Simulation summary

| compound | case | method | remark | result |
|---|---|---|---|---|
| F-terminated Si(100)-(2×1) (one F per dimer atom) | etch step (*Si)2(*SiF)Si• + XeF2(g) → (*Si)2(*SiF)SiF + XeF(g) (the dangling bond taking F from XeF2), in-plane cell area of 1.18 nm² | r²SCAN+rVV10 | - | shift in the out-of-plane dipole per cell relative to the pre-step surface (positive toward vacuum, after reaction and loss of any volatile product) -0.12 e Å |
| α-cristobalite SiO2(101) with a surface fluorine density of 4.9 nm⁻² | etch step (*O)SiF3 + HF(g) + H2O(g) → *OH + H2O(g) + SiF4(g) (HF breaking the last Si-O back bond, with H2O as the proton's relay; once the site has reacted with 2 HF), in-plane cell area of 1.63 nm² | r²SCAN+rVV10 | the saddle covers only a later part of the step | change in outward dipole moment per cell from the initial surface to the transition state -0.04 e Å |
| Cl-terminated Si0.5Ge0.5(100)-(2×1) with one Cl per dimer atom | etch step (*Ge)2(*GeCl)SiCl + HCl(g) → (*Ge)2SiCl2 + *GeHCl (HCl breaking the Si-Ge dimer bond), Si site with initial bond lengths Si-Cl 2.04 Å and Si-Ge 2.38, 2.39, 2.46 Å, breaking the 2.46 Å bond, 1.22 nm² cell | r²SCAN+rVV10 | one random arrangement of the alloy | change in outward dipole moment per cell from the initial surface to the transition state 0.15 e Å; transition-state Hirshfeld charge of the reacting germanium atom 0.04 e; transition-state Hirshfeld charge of the reacting silicon atom 0.16 e; transition-state Hirshfeld charge of the reacting chlorine atom 0.09 e; transition-state Hirshfeld charge of the reacting hydrogen atom 0.03 e; outward supercell dipole with surface-bound products minus that of the starting surface 0.00 e Å |
| amorphous Si3N4 with 4.3 F and 4.3 NH per nm² | etch step F2(g) → F (on a further H) + F (on a further N), with the surface's N-H parted, which frees HF (the first reaction of F2 near the Si-N back bond of (*N)SiF3; once the site has reacted with 2 HF), at a site with one Si that starts bonded to F at 1.57, F at 1.58, F at 1.58 and N at 1.67 Å, 1.16 nm² cell | r²SCAN+rVV10 | its edge-sharing tetrahedra may be unusually reactive; one patch of a glass that a learned potential made; one site of one small amorphous model; the surface is metastable, as it has a lower form | outward supercell dipole with surface-bound products minus that of the starting surface -0.35 e Å |
| clean GaN(11-20) | reaction AlCl3(g) → AlCl2* + Cl* (dissociative adsorption; AlCl2 goes to the N atom and Cl to the Ga atom) at two bonded surface atoms (bare Ga and bare N), 1.14 nm² cell | r²SCAN+rVV10 | - | change in outward dipole moment per cell from the initial surface to the transition state -0.21 e Å; change in the cell's outward dipole (with the products adsorbed, from the surface before the step) -0.35 e Å |
| Ge(100)-(2×1), with one F on each dimer atom | etch step F2(g) → F (on a further Ge and a further Ge) + F (on the site's neighbour Ge), with the surface's Ge-Ge parted (the first reaction of F2 near the Ge-Ge dimer bond of (*Ge)2(*GeF)GeF), 1.28 nm² cell | r²SCAN+rVV10 | - | outward supercell dipole with surface-bound products minus that of the starting surface -0.04 e Å |
| InP(110) (clean surface) | reaction Ga(CH3)3(g) → Ga(CH3)2* + CH3* (dissociative adsorption; Ga(CH3)2 goes to the P atom and CH3 to the In atom) at two bonded surface atoms (bare In and bare P), simulation cell of area 1.47 nm² | r²SCAN+rVV10 | - | change in outward dipole moment per cell from the initial surface to the transition state 0.25 e Å; change in the cell's outward dipole (with the products adsorbed, from the surface before the step) 0.28 e Å |
| (10-10) face of AlN with one F adsorbed on each topmost Al site and one H on each topmost N site | etch step *AlF + *NH + HF(g) → *AlF-F + *NH-H (HF splitting its H-F bond over AlF and NH), in-plane cell area of 0.93 nm² | r²SCAN+rVV10 | - | outward supercell dipole with surface-bound products minus that of the starting surface -0.12 e Å |